DFT results

We ran HISS on palladium replacing zirconium in monoclinic zirconia (total magnetic moment 1 μB for q = -1 and 0 μB for q = -2, metastable configuration at q = -1) (remark: the carrier changes its orbital on the way; the host also self-traps holes; from an extrapolated curve; such barriers missed their lab check, and real ones can be far lower) and found that its classical hole-capture energy barrier from the crossing of the configuration-coordinate curves, initial charge -2 is 0.41 eV.

We ran r2SCAN on W on In's site next to interstitial O in InGaZnO4 (P2/m) (with its cations ordered, on the In site with 6 O neighbours at a mean 2.19 Å, net spin 1 μB at charge +2 and 0 μB at charge +1, in a metastable form at charge +1) (remark: one charge is never the lowest (negative U); the carrier changes its orbital on the way; such barriers missed their lab check, and real ones can be far lower) and found that its electron capture barrier Eb (classical, CCD, initial charge state q = +2) is 0.03 eV.

We ran DD-r2SCAN on Sn on In's site next to a vacancy of In in bixbyite In2O3 (Ia-3) (on the In site with 6 O neighbours at a mean 2.18 Å and the In site with 6 O neighbours at a mean 2.19 Å, net spin 1 μB at charge +1 and 0 μB at charge 0) (remark: one charge is never the lowest (negative U); the host also self-traps holes; from an extrapolated curve; such barriers missed their lab check, and real ones can be far lower) and found that its classical hole-capture energy barrier from the crossing of the configuration-coordinate curves, initial charge 0 is 0.15 eV.

We ran HISS on vanadium (V, which isn't a vacancy) on Al's site in α-Al2O3 (R-3c) (net spin 1 μB at charge +1 and 2 μB at charge 0) (remark: from an extrapolated curve; such barriers missed their lab check, and real ones can be far lower) and found that its classical hole-capture energy barrier from the crossing of the configuration-coordinate curves, initial charge 0 is 0.55 eV.

We ran r2SCAN on the silicon–hydrogen complex (Si_C–H_i) in 4H-silicon carbide (at the k site of the C sublattice, magnetization 1 μB (charge state 0) and 0 μB (charge state -1), metastable geometry in charge state 0) (remark: one charge is never the lowest (negative U); such barriers missed their lab check, and real ones can be far lower) and found that its electron capture barrier Eb (classical, CCD, initial charge state q = 0) is 0.99 eV, its Marcus-theory energy barrier to electron capture, initial charge 0 is 1.16 eV, its classical hole-capture energy barrier from the crossing of the configuration-coordinate curves, initial charge -1 is 0.89 eV and its Eb (Marcus), hole capture, q = -1 is 0.62 eV.

We ran HSE06 on the boron–manganese complex (B_Si–Mn_i) in silicon (net spin moment: 5 μB for charge +1, 4 μB for charge 0) (remark: from an extrapolated curve; such barriers missed their lab check, and real ones can be far lower) and found that its electron capture barrier Eb (classical, CCD, initial charge state q = +1) is 0.37 eV.

When phosphorus replacing silicon in zircon (ZrSiO4) (net spin moment: 0 μB for charge +1, 1 μB for charge 0) is calculated with DD-r2SCAN (remark: one charge is never the lowest (negative U); from an extrapolated curve; such barriers missed their lab check, and real ones can be far lower), the electron capture barrier Eb (classical, CCD, initial charge state q = +1) is 0.02 eV and the Marcus-theory energy barrier to electron capture, initial charge +1 is 0.01 eV.

When Sn on Hf's site next to interstitial Li in monoclinic HfO2 (P21/c) (net spin 0 μB at charge +1 and 1 μB at charge 0) is calculated with r2SCAN (remark: one charge is never the lowest (negative U); the host also self-traps holes; such barriers missed their lab check, and real ones can be far lower), the classical hole-capture energy barrier from the crossing of the configuration-coordinate curves, initial charge 0 is 1.52 eV.

We ran HSE06 on a tantalum interstitial in beta-silicon nitride (P63/m, No. 176) (net spin moment: 2 μB for charge +1, 1 μB for charge 0) (remark: such barriers missed their lab check, and real ones can be far lower) and found that its electron capture barrier Eb (classical, CCD, initial charge state q = +1) is 1.10 eV and its Marcus-theory energy barrier to electron capture, initial charge +1 is 0.81 eV.

When copper replacing titanium in rutile titanium dioxide (P42/mnm, No. 136) (net spin moment: 1 μB for charge -2, 0 μB for charge -3) is calculated with HISS (remark: the carrier changes its orbital on the way; depends on the cell's size; such barriers missed their lab check, and real ones can be far lower), the electron capture barrier Eb (classical, CCD, initial charge state q = -2) is 0.03 eV and the Marcus-theory energy barrier to electron capture, initial charge -2 is 0.02 eV.

When an oxygen interstitial in aluminum nitride (total magnetic moment 1 μB for q = -1 and 0 μB for q = -2, metastable configuration at q = -2) is calculated with DD-r2SCAN (remark: one charge is never the lowest (negative U); one vibration describes it poorly; such barriers missed their lab check, and real ones can be far lower), the electron capture barrier Eb (classical, CCD, initial charge state q = -1) is 0.25 eV, the Marcus-theory energy barrier to electron capture, initial charge -1 is 0.23 eV and the Eb (Marcus), hole capture, q = -2 is 0.46 eV.

When the magnesium–vacancy complex (Mg_Ga–Vac_Ga) in monoclinic gallium oxide (at Ga sites with 4 O neighbors (average 1.84 Å) and 6 O neighbors (average 2.00 Å), spin moment 2 μB in the -2 charge state and 1 μB in the -3 charge state, with the -2 charge state in a metastable structure) is calculated with HSE06 (remark: the pair isn't bound at some charges; an unsure charge correction; the carrier changes its orbital on the way; its two charges lie on unlike sites; from an extrapolated curve; such barriers missed their lab check, and real ones can be far lower), the electron capture barrier Eb (classical, CCD, initial charge state q = -2) is 0.12 eV.